| compound | system | method | result |
|---|---|---|---|
| gaseous ZnCpCl | name: chloro(cyclopentadienyl)zinc | ωB97M-V//ωB97X-D3(BJ) | Zn 4s share of the extra electron's orbital in the rearranged anion 63 %; Cl 3p share of the extra electron's orbital in the rearranged anion 11 %; C 2p share of the extra electron's orbital in the rearranged anion 10 %; share of the extra electron's orbital in the rearranged anion that lies outside the free atoms' occupied shells 14 %; root-mean-square radius of the extra electron's orbital in the rearranged anion 2.0 Å |
| gaseous [ZnCl2]2 | name: zinc dichloride dimer | ωB97M-V//ωB97X-D3(BJ) | Zn 4s share of the extra electron's orbital in the rearranged anion 62 %; Cl 3p share of the extra electron's orbital in the rearranged anion 23 %; share of the extra electron's orbital in the rearranged anion that lies outside the free atoms' occupied shells 13 %; root-mean-square radius of the extra electron's orbital in the rearranged anion 2.0 Å |
| gaseous Zn(O2CH) | name: (formato)zinc | ωB97M-V//ωB97X-D3(BJ) | Zn 4s share of the extra electron's orbital in the rearranged anion 71 %; O 2p share of the extra electron's orbital in the rearranged anion 17 %; share of the extra electron's orbital in the rearranged anion that lies outside the free atoms' occupied shells 8 %; root-mean-square radius of the extra electron's orbital in the rearranged anion 2.0 Å |